First-principles data

half-Heusler GdNiSb | DFT (r2SCAN) | net magnetization: 2.33 μB/atom
HgZnSSe (P3m1), ε$_{biax}$ = +1.6% in the (0001) plane | Stillinger-Weber (force field) | V/N: 24.3 Å³ per atom
Au3CuSn4 (P-3m1), +0.8% uniaxial strain along [1-100] | DFT (PBEsol) | lattice parameter along the a axis: 4.299 Å | cell length c: 10.81 Å | ρ: 10.91 g/cm^3 | average nearest-neighbor distance: 2.719 Å | smallest first-neighbour distance of copper: 2.586 Å | longest Cu bond length in the first coordination shell: 2.753 Å
FeSi (Pm-3m) | DFT (PBE) | V/N: 10.5 Å³ per atom
Mo$_{3}$Se$_{5}$Te, two-dimensional crystal | vdW-DF-cx | theoretical bandgap energy: 1.36 eV
ReSSe (P-6m2), at the lattice parameters of WSSe | DFT-LDA | net magnetization: 0.00 μB/atom
rock-salt HfN | MACE-MPA-0 (machine-learned potential) | K$_{0}$: 283 GPa [observed: bulk modulus = 306 GPa (rock salt, from single-crystal elastic constants)]
PbSnO2Se (P4/mmm) | DFT (PBE) | V/N: 18.9 Å³ per atom